CCSD(T)//ωB97X-D3(BJ) predicts that the gas-phase dissociative electron attachment e⁻ + TiCp(OMe) → TiCp⁻ + OCH3 (remark: not checked against measurements; a ground state's spin is unsure) has a thermochemical threshold at 0 K of 4.60 eV.

ωB97M-V//ωB97X-D3(BJ) gives the gas-phase dissociative electron attachment e⁻ + Ga(OH)(Me-amd)2 → Ga(Me-amd)2 + OH⁻ (Me-amd: N,N'-dimethylacetamidinato) (remark: not checked against measurements) a thermochemical threshold at 0 K of 2.90 eV.